First-principles data

Y4C7 (P21/c), N on C's site, site 4e at 0.21 0.12 0.95
functional: r²SCAN with HSE06 band edges
ε(+/0) − Ev: 1.17 eV
Ec − ε(+/0): 0.01 eV